Fm-3m NaBr(100) on F-43m InAs(100), fit 2 by r²SCAN+rVV10 with HSE06 band edges -> valence offset (film less substrate) -2.90 eV, conduction offset (film less substrate) 2.15 eV
orthorhombic SrZrO₃(010)/tetragonal BaTiO₃(100) stack by r²SCAN+rVV10 with HSE06 band edges -> valence offset (film less substrate) -0.485 eV, conduction offset (film less substrate) 1.53 eV
cubic RbCl(100)/orthorhombic SrZnO₂(101) stack by r²SCAN+rVV10 with HSE06 band edges -> valence offset (film less substrate) -1.81 eV, conduction offset (film less substrate) 0.628 eV
cubic Cu₂O(111)/tetragonal YVO₄(110) stack by r²SCAN+rVV10 with HSE06 band edges -> valence offset (film less substrate) 3.08 eV, conduction offset (film less substrate) 0.577 eV
tetragonal LaOCl(001)/cubic GaAs(100) stack by r²SCAN+rVV10 with HSE06 band edges -> valence offset (film less substrate) -3.27 eV, conduction offset (film less substrate) 1.03 eV
InSe(0001) [P6₃/mmc]/hexagonal MoTe₂(0001) stack by r²SCAN+rVV10 with HSE06 band edges -> valence offset (film less substrate) -0.478 eV, conduction offset (film less substrate) -0.564 eV
cubic GaSb(110)/cubic ZnS(110) stack by r²SCAN+rVV10 with HSE06 band edges -> valence offset (film less substrate) 1.82 eV, conduction offset (film less substrate) -0.965 eV
cubic AgBr(100)/cubic SrZrO₃(100) stack by r²SCAN+rVV10 with HSE06 band edges -> valence offset (film less substrate) 1.46 eV, conduction offset (film less substrate) -1.44 eV
trigonal MgCl₂(0001)/monoclinic MnPS₃(001) stack by r²SCAN+rVV10 with HSE06 band edges -> valence offset (film less substrate) -2.23 eV, conduction offset (film less substrate) 1.79 eV
cubic SrO(100)/cubic MgIn₂S₄(100) stack by r²SCAN+rVV10 with HSE06 band edges -> valence offset (film less substrate) -0.268 eV, conduction offset (film less substrate) 1.78 eV
TiO₂(110) [P4₂/mnm]/cubic Si(111) stack by r²SCAN+rVV10 with HSE06 band edges -> valence offset (film less substrate) -2.83 eV, conduction offset (film less substrate) -0.573 eV; vs expt.: the interface of Si with TiO2 (amorphous): conduction band offset = 0.1 eV (TiO2's edge is the higher, film); the interface of Si with TiO2 (anatase): valence band offset = 1 eV (Si's edge is the higher, film, amorphous interfacial layer present, temperature-dependent leakage current)
cubic Li₂O(111)/monoclinic Te₂O₅(001) stack by r²SCAN+rVV10 with HSE06 band edges -> valence offset (film less substrate) 2.33 eV, conduction offset (film less substrate) 5.66 eV